Computed values

Calculations on a sulfur-on-oxygen substitution in cubic perovskite strontium ferrate(IV) (1 in 24) with PBEsol+DMFT yield a maximum long-time d-shell magnetic moment in the paramagnetic phase of 3.761 Bohr magnetons and a largest unscreened (instantaneous) d-shell local moment of 3.920 Bohr magnetons. With PBEsol+DMFT, we obtain for a magnesium-on-cobalt substitution in Heusler Co₂MnGa (1 in 16) a maximum long-time d-shell magnetic moment in the paramagnetic phase of 3.333 Bohr magnetons and a largest unscreened (instantaneous) d-shell local moment of 3.530 Bohr magnetons. Calculations on a neutral sulfur-site vacancy in Sc₂MnS₄ (space group Fd-3m, no. 227) (28-atom cell) with PBEsol+DMFT (remark: not the ground state) yield a maximum long-time d-shell magnetic moment in the paramagnetic phase of 4.768 Bohr magnetons and a largest unscreened (instantaneous) d-shell local moment of 4.793 Bohr magnetons. Calculations on Nb substituting for In in delafossite CuInO2 (space group R-3m) (25% Nb) with PBEsol+DMFT yield a maximum long-time d-shell magnetic moment in the paramagnetic phase of 1.736 Bohr magnetons and a largest unscreened (instantaneous) d-shell local moment of 2.050 Bohr magnetons. Calculations on the (110) surface of Ti2Nb2CN3 (space group P4mm) (6.5 Å film) with PBEsol+DMFT yield a maximum long-time d-shell magnetic moment in the paramagnetic phase of 0.122 Bohr magnetons, a largest unscreened (instantaneous) d-shell local moment of 1.643 Bohr magnetons and a QP mass enhancement of 1.128. Calculations on ZrNbNO3 (space group P21) with PBEsol+DMFT yield a maximum long-time d-shell magnetic moment in the paramagnetic phase of 0.019 Bohr magnetons and a largest unscreened (instantaneous) d-shell local moment of 1.398 Bohr magnetons. With PBEsol+DMFT, we obtain for a sheet of MnC2O6 (space group R-3) (1 layer) a maximum long-time d-shell magnetic moment in the paramagnetic phase of 2.977 Bohr magnetons and a largest unscreened (instantaneous) d-shell local moment of 3.171 Bohr magnetons. With PBEsol+DMFT, we obtain for a neutral zirconium-site vacancy in HfZrMnFe (space group F-43m, no. 216) (32-atom cell) a maximum long-time d-shell magnetic moment in the paramagnetic phase of 1.191 Bohr magnetons and a largest unscreened (instantaneous) d-shell local moment of 2.163 Bohr magnetons. With PBEsol+DMFT, we obtain for a neutral manganese-site vacancy in TiMnFe₄ (space group F-43m, no. 216) (24-atom cell) a maximum long-time d-shell magnetic moment in the paramagnetic phase of 3.348 Bohr magnetons and a largest unscreened (instantaneous) d-shell local moment of 3.559 Bohr magnetons. Calculations on Zr substituting for Hf in MgHfFe4 (space group F-43m) (1 in 4) with PBEsol+DMFT yield a maximum long-time d-shell magnetic moment in the paramagnetic phase of 1.251 Bohr magnetons and a largest unscreened (instantaneous) d-shell local moment of 2.122 Bohr magnetons. With PBEsol+DMFT, we obtain for Sr₂MnBiO₆ (space group C2/m, no. 12) a maximum long-time d-shell magnetic moment in the paramagnetic phase of 3.229 Bohr magnetons and a largest unscreened (instantaneous) d-shell local moment of 3.423 Bohr magnetons. Calculations on a sulfur-on-nitrogen substitution in hexagonal trinickel nitride (25% S) with PBEsol+DMFT yield a maximum long-time d-shell magnetic moment in the paramagnetic phase of 0.088 Bohr magnetons and a largest unscreened (instantaneous) d-shell local moment of 1.074 Bohr magnetons.